Computed values

Formula; System; Theory; Remark; Result
a free-standing (001) film of 6 cation layers cut from monoclinic (P21/c) HfO2; with 2 × (O added as a peroxide) on each face per 26 Å² cell; HSE06 on r2SCAN+rVV10 geometries; "this method missed its lab check; the k-mesh can miss a band edge"; ionisation energy (from the bulk band edge, mean of both faces) 9.71 eV
unsupported 8-cation-layer (101) slab cleaved from ferroelectric o-ZrO2 (Pca21); polar axis ∥ c, 1 O removed and 1 NH put in instead at each surface of a 37 Å² cell; HSE06 on r2SCAN+rVV10 geometries; "not checked against measurements; it may have no barrier to the lower form; sensitive to the arrangement of H; only metastable; the k-mesh can miss a band edge"; "ionisation energy (polarization's positive face) 3.96 eV; ionisation energy (polarization's negative face) 6.39 eV; electron affinity (polarization's positive face) 1.43 eV; electron affinity (polarization's negative face) 3.86 eV; theoretical band gap (counting any surface states) 2.53 eV"
slab model of the monoclinic Hf0.5Zr0.5O2 (111) surface (P21/c, free-standing, 3 cation layers); Hf/Zr alternating plane by plane, lateral cell relaxed, areas of the unrelaxed cut, unpassivated; r2SCAN+rVV10; "not checked against measurements; the k-mesh can miss a band edge"; "ionisation energy (mean of both faces) 7.22 eV; electron affinity (mean of both faces) 2.81 eV; theoretical band gap (counting any surface states) 4.40 eV"